DFT results

We ran PBEsol on manganese monosulfide (P6$_{3}$/mmc) (external pressure of 10 GPa) (remark: doubtful) and found that its volume change is -12.90 %.
We ran PBEsol on BaSc$_{2}$SnO$_{6}$ (R32) (external pressure of 4 GPa) and found that its volume change is -3.028 %.
We ran PBEsol on Co$_{3}$PdSi$_{4}$ (R3) (external pressure of 12 GPa) and found that its volume change is -4.674 %.
When MoPI (P$\bar{6}$m2) (external pressure of 2 GPa) is calculated with rev-vdW-DF2, the volume change is -3.293 %.
When PbIn$_{2}$ZrO$_{6}$ (R32) (external pressure of 3 GPa) is calculated with r2SCAN, the volume change is -2.127 %.
We ran PBE+D3(BJ) on SnMgO$_{2}$ (P4mm) (external pressure of 8 GPa) and found that its volume change is -18.50 %.
We ran PBEsol on zircon-type LuPO4 (I41/amd) (at 10 GPa) and found that its volume change is -5.426 %.
When Al4HfZrC5 (R3m) (at 6 GPa) is calculated with LDA, the volume change is -2.758 %.
We ran PBEsol on hcp Cu (P63/mmc) (at 9 GPa) and found that its volume change is -4.740 %.
When Co$_{3}$NiCu$_{3}$Zn (P$\bar{6}$m2) (external pressure of 4 GPa) is calculated with PBEsol, the volume change is -1.955 %.
When Ta2NbWRu4 (P4mm) (at 4 GPa) is calculated with r2SCAN, the volume change is -1.498 %.
When zirconium chloronitride (R$\bar{3}$m) (external pressure of 3 GPa) is calculated with PBE+D3(BJ), the volume change is -5.106 %.
When Li$_{2}$SnWO$_{6}$ (P4/m) (external pressure of 2.5 GPa) is calculated with PBEsol, the volume change is -1.619 %.
When Ti$_{2}$BiAlO$_{6}$ (P4/mmm) (external pressure of 2.5 GPa) is calculated with r2SCAN, the volume change is -1.280 %.
When CsInHf2O6 (P4/mmm) (at 6 GPa) is calculated with PBE, the volume change is -3.717 %.
When BaPbZr$_{2}$O$_{6}$ (P4/mmm) (external pressure of 6 GPa) is calculated with PBEsol, the volume change is -3.295 %.
When ordered Ga$_{0.125}$Al$_{0.875}$N (P3m1) (external pressure of 1.5 GPa) is calculated with PBE, the volume change is -0.768 %.
When Pb2ZrTiO6 (P4/mmm) (at 12 GPa) is calculated with r2SCAN, the volume change is -5.769 %.
We ran r2SCAN on CoPt$_{2}$NiSi$_{2}$ (R3m) (external pressure of 12 GPa) and found that its volume change is -5.340 %.
We ran r2SCAN on Sc2InAlO6 (R3) (at 4 GPa) and found that its volume change is -1.955 %.
We ran PBEsol on PbTaTe$_{3}$ (P6$_{3}$/mmc) (external pressure of 2 GPa) and found that its volume change is -3.486 %.
We ran PBEsol on CuAu-I ordered In$_{0.5}$Ga$_{0.5}$As (P$\bar{4}$m2) (external pressure of 6 GPa) and found that its volume change is -7.832 %.
When ScIn2GaN4 (P3m1) (at 10 GPa) is calculated with PBE, the volume change is -6.284 %.
When lanthanum silver oxysulfide (P3m1) (external pressure of 1.5 GPa) is calculated with PBEsol, the volume change is -1.694 %.